- W2Nb4C5Si in P3m1: PET-OMat-S (machine-learned potential) elastic constant C44 109.2 GPa, Poisson's ratio (Hill average) 0.299, longitudinal speed of sound in a polycrystal 6.748 km/s, transverse speed of sound in a polycrystal 3.611 km/s, elastic Debye temperature 523.2 K
- Lu5In in P4/mmm, on the lattice of Y5In: PBEsol lowest optical phonon at the zone centre (negative if imaginary) 42.12 cm⁻¹
- FrAu2CuSe2 in C2/m, uniaxial strain ε = +2% along [010]: TASK calculated band gap 2.4 eV
- NaZn2GaO4 in I-42m: r2SCAN energy of formation -1.8 eV per atom